DFT results

At the r²SCAN+rVV10 shifted to the HSE06 gap level, LiBaP (P63/mmc) shows a calculated absorption edge offset above Eg of 0.04 eV, a direct optical absorption onset E_onset at 10 μm⁻¹ of 2.27 eV, a linear absorption coefficient (direct transitions, 589 nm) of 3.9 per μm and an ideal PCE at 0.5 μm absorber thickness (direct transitions only) of 27.1 %.